## CsScS2 in #194
DFT (r2SCAN) results
magnetic moment: 0.00 μB per atom

## YNiAl2 in #63
DFT-PBEsol results
magnetic moment: 0.00 μB per atom

## La2RhSi in #38
r2SCAN+rVV10 results
magnetic moment: 0.00 μB per atom

## Hf2PdSb3 in #115
DFT-PBEsol results
magnetic moment: 0.00 μB per atom

## Re2N in P63/mmc
DFT-PBEsol results
magnetic moment: 0.00 μB per atom

## CuCd2InS4 in #121
DFT (r2SCAN) results
magnetic moment: 0.00 μB per atom

## epsilon-Ti2N in P42/mnm
DFT (r2SCAN) results
magnetic moment: 0.00 μB per atom

## Ba24Mn7NbO40 in #119
r2SCAN+U results
remark: the magnetic order is undecided
magnetic moment: 0.06 μB per atom

## ordered Mg0.75Zn0.25S in #31
r2SCANh results
magnetic moment: 0.00 μB per atom

## MgMoN2 in #194
DFT-PBEsol results
magnetic moment: 0.00 μB per atom

## YZr2N3 in Immm
DFT (r2SCAN) results
magnetic moment: 0.00 μB per atom

## PrSF in P4/nmm
r2SCAN+rVV10 results
remark: 4f moments left out
magnetic moment: 0.00 μB per atom

## CuHg2InSe4 in #82
r2SCAN+rVV10 results
magnetic moment: 0.00 μB per atom

## Ca23PdSn4O32 in #65
r2SCANh results
remark: the magnetic order is undecided
magnetic moment: 0.03 μB per atom

## HfBe8Sn7As16 in #82
r2SCANh results
magnetic moment: 0.00 μB per atom

## NbBO4 in I41/amd
r2SCAN+rVV10 results
magnetic moment: 0.00 μB per atom

## Sc2Ir5GeB2 in #127
DFT (r2SCAN) results
magnetic moment: 0.00 μB per atom

## patronite VS4 in C2/c
r2SCAN+rVV10 results
magnetic moment: 0.00 μB per atom

## Cs8Sm7ScGe8Se32 in #1
HSEsol results
remark: 4f moments left out
magnetic moment: 0.00 μB per atom

## Ba12Sr4Ti15SiO48 in #8
r2SCANh results
magnetic moment: 0.00 μB per atom

## Ca2SiO4 in Imma
r2SCAN+rVV10 results
magnetic moment: 0.00 μB per atom

## Dy2AlS in #63
DFT (r2SCAN) results
remark: 4f moments left out
magnetic moment: 0.00 μB per atom

## Ta44WB90 in #12
DFT (r2SCAN) results
magnetic moment: 0.00 μB per atom

## Ta2Te in #129
optB86b-vdW results
magnetic moment: 0.00 μB per atom

## As3Se2 in #166
r2SCAN+rVV10 results
magnetic moment: 0.00 μB per atom

## Sr3Pd2As3 in Cmcm
DFT (r2SCAN) results
magnetic moment: 0.00 μB per atom

## YZn2 in #227
DFT (r2SCAN) results
magnetic moment: 0.00 μB per atom

## TiW7S16 in P-6m2
HSE06+D3 results
magnetic moment: 0.00 μB per atom

## MgSb2Se4 in Cmc21
r2SCAN+rVV10 results
magnetic moment: 0.00 μB per atom

## Sn2NbAsP6O24 in #146
r2SCANh results
magnetic moment: 0.00 μB per atom

## zinc-blende aluminum phosphide
r2SCAN+rVV10 results
magnetic moment: 0.00 μB per atom

## LaCu2Ge2 in #139
DFT (r2SCAN) results
magnetic moment: 0.00 μB per atom